Computed values

| crystal | space group | case | theory | volume [Å³/atom] |
|---|---|---|---|---|
| LaCu4Pd | F-43m | - | DFT-HSE06 | 15.8 |
| AlBN2 | P3m1 | at 5 GPa | PET-OMat-S (machine-learned potential) | 8.2 |